Calculated properties

Compound & Case & Functional & Remark & Projection of the CBM state onto Nb [%] & Difference in conduction band edge energy between spin channels (minority minus majority) [eV] \\
\hline
β-Ga2O3 (C2/m) with Nb on 1.67% of the Ga sites (6.3×10²⁰ cm⁻³) & periodic array of neutral dopants, site beside 6 O, at the undoped r2SCAN lattice, site symmetry m, no spin-orbit coupling & r2SCAN meta-GGA & not checked against measurements; dopant states pin the Fermi level, so the carrier count is an estimate & 2.0 & -0.004 \\
Nb-doped MgZnO$_2$ (Pmc2₁) with 3.12% of the Zn sites replaced by Nb (6.6×10²⁰ cm⁻³) & ordered alloy phase, periodic dopants in the neutral charge state, undoped r2SCAN lattice vectors, spin-orbit effects omitted & LAK on r2SCAN geometries & not checked against measurements & 11 & 0.029 \\